Simulation summary

Compound	Symmetry	System	Method	Remark	Lowest resonance frequency in phonon scattering from the phase shifts, including broad resonances [THz]
β-Ga₂O₃	-	Be replacing Ga, charge state q = -1, on a Ga lattice site with tetrahedral coordination	r2SCAN + T-matrix	not checked against measurements; the defect's scattering is probably a little low; a charged defect's resonance can depend on the cell's size; the change in the bonds probably reaches beyond the atoms calculated	4.4
MgO	Fm-3m	N on O's site, charge -1	PBEsol (partly with r2SCAN force constants) + T-matrix	not checked against measurements; the defect's scattering is probably a little low; a charged defect's resonance can depend on the cell's size	9.5
GaAs	-	Fe at an interstitial site, defect charge +1, spin magnetic moment 3 μ_B	PBEsol (partly with r2SCAN force constants) + T-matrix	not checked against measurements; the defect's scattering is probably a little low; a charged defect's resonance can depend on the cell's size; leaves out scattering by the defect's spin or reorientation; rough, as an atom is too loosely held to be harmonic; sensitive to a small gap between the defect's levels	0.80
3C-SiC	-	Pb replacing C, zero net charge	HSE06 (partly with r2SCAN force constants) + T-matrix	not checked against measurements	3.0
zinc-blende GeSi	F-43m	Ta on Ge's site, ordered model, charge -1, 2 unpaired electrons	HSE06 (partly with r2SCAN force constants) + T-matrix	not checked against measurements; leaves out scattering by the defect's spin or reorientation; from a small supercell, whose images affect the defect strongly; the real, disordered material conducts heat much less well	2.1
bixbyite In₂O₃	-	Na replacing In, In site with C2 symmetry, charge state -2	r2SCAN + T-matrix	not checked against measurements; the defect's scattering is probably a little low; a charged defect's resonance can depend on the cell's size; the change in the bonds probably reaches beyond the atoms calculated	4.8